Simulation summary

| crystal | space group | case | theory | remark | substitution energy [eV] |
|---|---|---|---|---|---|
| Pt$_3$Al | No. 127 | substitutional antimony impurity at the aluminum site, 1 out of 8 | r2SCAN | - | 2.2 |
| SnPtS$_3$Se | No. 12 | substitutional aluminum impurity at the platinum site, 1 out of 8 | PBEsol | - | -0.7 |
| Ti$_4$Pt$_3$NiGe$_4$ | No. 38 | substitutional antimony impurity at the germanium site (next to 4 Pt), 1 out of 8 | PBEsol | - | 0.9 |
| HfZrTiPdNi$_3$As$_4$ | No. 1 | substitutional silicon impurity at the arsenic site (5-fold site), 1 out of 12 | r2SCAN+rVV10 | - | 0.6 |
| ScHf2Pt9 | P4/mmm | Y substituting for Hf, 1 in 8 | PBEsol | - | 0.4 |
| Si$_4$CGe$_3$ | No. 121 | substitutional phosphorus impurity at the carbon site, 1 out of 8 | PBEsol | doubtful | -0.6 |
| Cd3SeTe2 | Cm | As substituting for Te (site 3 of 4), 1 in 12 | r2SCAN | - | 1.6 |
| alpha-strontium metasilicate | - | substitutional sodium impurity at the strontium site (site 2 of 2), 1 out of 6 | r2SCAN | - | 5.9 |
| InAl$_3$B$_2$P$_6$ | No. 1 | substitutional tin impurity at the indium site, 1 out of 4 | r2SCAN | - | 1.2 |
| MgMnIn4S8 | R3m | Sb substituting for S (next to 3 In and 1 Mg), 1 in 16 | r2SCAN+rVV10 | not the ground state; doubtful: it includes the strain energy of another functional's geometry | 3.2 |
| Si$_5$C | No. 10 | substitutional antimony impurity at the silicon site (site 3 of 5), 1 out of 20 | HSE06 | - | 0.9 |
| Ba$_2$MgAl$_3$Ge$_4$ | No. 21 | substitutional gallium impurity at the aluminum site (5-fold site), 1 out of 9 | r2SCAN | - | 0.0 |